First-principles data

HSE06 on r2SCAN geometries predicts that a Zn atom (bonded to 4 O; 3.67 Å from the defect) at an O vacancy (charge +2; the missing O was bonded to 2 In and 2 Zn; nearest metals Zn at 2.2 Å, In at 2.4 Å, In at 2.4 Å, Ga at 3.0 Å and Zn at 3.5 Å) in glassy InGaZnO4 (remark: such values missed their lab check; a learned potential made the glass; includes a lasting rearrangement of the glass; the sign means little, as η is near 1) has a ⁶⁷Zn quadrupole coupling C_Q (eQV_zz/h) of 9.6 MHz.